TaCo5 (Cmmm), (100) surface, 3.6 Å film / r2SCAN+rVV10 / density of electronic states g(E) within roughly 0.2 eV on either side of the Fermi level: 0.882 states/eV per atom / highest spin moment of any atom: 1.891 μB
(10-10) Y3Pd2Sn3 surface (P-62m, no. 189), 13.1 Å film / GGA-PBEsol (remark: doubtful) / density of electronic states g(E) within roughly 0.2 eV on either side of the Fermi level: 0.629 states/eV per atom
Pb3Hf2SnO9 (P3m1, no. 156), S_O center (site 2 of 3), 1 in 18 / GGA-PBEsol / substitutional energy: 2.9 eV
Ca2RhIr3Sn4 (C222, no. 21), Pb_Sn center (site 2 of 3), 1 in 12 / GGA-PBEsol / density of electronic states g(E) within roughly 0.4 eV on either side of the Fermi level: 0.495 states/eV per atom